Simulation summary

harmonic transition-state theory on optB88-vdW//rev-vdW-DF2 run on step in which adsorbed Al(CH3)3Cl and adsorbed RuCl3 react to give adsorbed Al(CH3)2Cl and adsorbed Ru(CH3)Cl3 on Al-terminated RuAl(100) (remark: the same calculation in rev-vdW-DF2 missed its lab check on barriers; close to its periodic image, so may depend on the cell's size; the barrier may be far too high, as the path may not begin at the reactant's lowest pose; only an estimate, as no saddle converged) finished: log10(k_rev/s⁻¹) at 300 °C, per site at unit coverages = -1.0
r2SCAN+rVV10 run on clean Ru(0001), reaction CHO2* + H2O → HCOOH + OH* at a full inhibitor layer of HCOOH (bound by HCOOH → CHO2* + ½ H2; 7.6 per nm²), 1.57 nm² periodic slab model (remark: this method missed its lab check on layers' densities and losses) finished: transition-state energy relative to the adsorbed state = 1.90 eV, TS energy relative to separated reactants = 0.80 eV
r2SCAN + harmonic transition-state theory run on a regular Si-Si bond near the interface of Si4O5N2 on Si(001), 1.0 Å into the Si from interface 1, total charge +1, reaction: among the atoms of Si-H-Si, a step that breaks Si-H and Si-H and forms Si-Si and O-H (remark: one path at one site in one model; a more direct path may be much lower; the products have a lower arrangement; only H's modes are counted; no tunnelling; not checked against measurements) finished: hydrogen-to-deuterium isotope effect on the backward reaction rate at 125 °C = 4.8, hydrogen-to-deuterium isotope effect on the backward reaction rate at 400 °C = 2.6
ωB97X-D3(BJ) run on gaseous ZrCl(OH)2⁺, singlet, cation of: chlorodihydroxozirconium finished: vibrational zero-point energy = 0.745 eV, smallest harmonic wavenumber = 106 cm⁻¹, highest harmonic frequency = 3892 cm⁻¹
r2SCAN+rVV10//rev-vdW-DF2 run on reaction MoCp2* → Mo(cyclo[CCHCHCHCH])(Cp)* + H* on Si-terminated tetragonal MoSi2(112) (remark: the same calculation in rev-vdW-DF2 missed its lab check; the barrier may be too low, as DFT didn't follow the whole path) finished: activation barrier relative to the adsorbed reactant = 1.44 eV
r2SCAN meta-GGA run on amorphous In-Ga-Zn-O (In:Ga:Zn = 3:1:1), O atom (bonded to 2 In and 1 Ga; 3.06 Å from the defect) at an O vacancy (charge +2; the missing O was bonded to 3 In; nearest metals In at 2.2 Å, In at 2.2 Å, In at 2.7 Å, In at 3.4 Å and In at 3.6 Å) (remark: not checked against measurements; a learned potential made the glass; includes a lasting rearrangement of the glass; without the cell's charged background, about 0.2 eV higher per unit of positive charge; with the core hole its sign may differ) finished: initial-state chemical shift of the O 1s binding energy from its mean in the defect-free film = 0.51 eV, initial-state oxygen 1s core-electron binding energy minus that of the same atom without the defect = 0.28 eV
r2SCAN meta-GGA run on non-crystalline InGaZnO4, Zn atom (bonded to 5 O; 3.03 Å from the defect) at an O vacancy holding one H (charge -1; as H on metal; the missing O was bonded to 3 In and 1 Zn; nearest metals Zn at 1.6 Å, In at 1.9 Å, In at 2.4 Å, In at 2.4 Å and Ga at 3.5 Å) (remark: not checked against measurements; a learned potential made the glass; metals trap two of the electrons, and in HSE06 such forms are almost never as stable as charge +1; without the cell's charged background, about 0.2 eV higher per unit of positive charge; with the core hole its sign may differ) finished: initial-state chemical shift of the Zn 1s binding energy from its mean in the defect-free film = -0.20 eV, initial-state zinc 1s core-electron binding energy minus that of the same atom without the defect = -0.08 eV
scalar-relativistic r2SCAN run on calcium–mercury neutral-atom pair in isolation, different orbitals for different spins, lowest state found finished: ⟨S^2⟩ at 0.7 Å separation = 2.01, ⟨S^2⟩ at 0.8 Å separation = 2.01, ⟨S^2⟩ at 0.9 Å separation = 2.02, ⟨S^2⟩ at 1 Å separation = 2.02, ⟨S^2⟩ at 1.1 Å separation = 2.01, ⟨S^2⟩ at 1.2 Å separation = 2.01
PBEsol on r2SCAN geometries run on trigonal Nb2N in #162, tungsten substituting for niobium (W_{Nb}) (remark: not checked against measurements) finished: dissolution energy of W with elemental bulk W and Nb as reference states = 1.21 eV
PBE0-D3(BJ)//ωB97X-D3(BJ) run on Cl-atom loss on electron ionization of gaseous ClCO (products: CO⁺ + Cl + 2 e⁻) (remark: not checked against measurements) finished: thermochemical reaction threshold ΔE(0 K) = 14.65 eV
HSE06 ΔSCF on r2SCAN+rVV10 geometries run on a-Si3N4 with 4.3 NH2/nm² and 4.3 NH/nm², surface Si atom (bonded to 3 N, and to C of the adsorbate; 0.9 Å below the adsorbate-free surface's top heavy atom) beside reacted C2H4 (inserted into a surface Si-N bond), at a coverage of 0.86/nm² (remark: its lab check passed, but had no case like this; one small patch, and a learned potential made the glass; the surface is metastable, as it has a lower form; other products may be lower) finished: Si 2p3/2 core ionization energy (relative to the vacuum level of the surface with no adsorbate, calibrated using one experimental peak) = 105.31 eV, Si 2p3/2 binding energy shift relative to the substrate peak = 0.05 eV
r2SCAN+rVV10 run on α-cristobalite SiO2(101) surface with 4.9 single silanol groups per nm², band of the bend of OH bonded to In and Si (one mode per cell) at the reacting site after the step O-H* + InMe3 → O-InMe2* + CH4, slab model with a cell area of 1.6 nm² (remark: not checked against measurements; the product may have lower forms) finished: surface-normal component of the infrared intensity per cell = 72 km/mol
r2SCAN+rVV10 run on clean Rh(111), reaction TiCl3* → TiCl2* + Cl* (further dissociation; following TiCl4 → TiCl3* + Cl*; the grafted Ti is bonded to three Rh of the surface), 0.99 nm² simulation cell (remark: not checked against measurements; r2SCAN+rVV10's magnetism here may be an artefact) finished: reaction energy ΔE = 0.08 eV, ΔE_rxn, product at the best site found = -0.14 eV
r2SCAN+rVV10 run on amorphous Ta2O5 with 4.7 OH/nm², reaction O-H* + HfCp2Cl2 → O-Hf(C5H5)2Cl* + HCl (HfCp2Cl2 = dichlorobis(cyclopentadienyl)hafnium), 1.27 nm² periodic slab model (remark: one patch of a glass that a learned potential made; the slab has a lower form) finished: H–Cl separation at the saddle point for the bond that forms = 1.71 Å, Hf–O separation at the saddle point for the bond that forms = 2.07 Å, d_TS(O–H) of the bond cleaved in the reaction = 1.09 Å, d_TS(Hf–Cl) of the bond cleaved in the reaction = 3.55 Å, lower limit on the imaginary-mode wavenumber at the TS = 37 cm⁻¹, ZPE correction to E_TS (reference: separated reactants) = -0.02 eV
harmonic transition-state theory on r2SCAN+rVV10//rev-vdW-DF2 run on the reaction cyclo[CH(O)CHCHCHCH]* + O* → cyclo[CCHCH(O)CHCH]* + OH* on Ir(211) (remark: the same calculation in rev-vdW-DF2 missed its lab check on barriers; a much lower path may exist) finished: log10 of the site-normalized forward rate constant in s⁻¹ at unit coverages, 200 °C = -8.4, log10 of the site-normalized forward rate constant in s⁻¹ at unit coverages, 300 °C = -4.7, log10 of the site-normalized forward rate constant in s⁻¹ at unit coverages, 400 °C = -2.0, log10(k_rev/s⁻¹) at 300 °C, per site at unit coverages = 1.1
HSE06 hybrid DFT run on a-La2O3/a-SiO2 stack, O atom (bonded to 4 La at 2.31 to 2.61 Å; 6.1 Å into the amorphous La2O3 from the interface) in a stack (remark: one small model of the interface) finished: IAO partial charge on O in the ground state = -0.74 e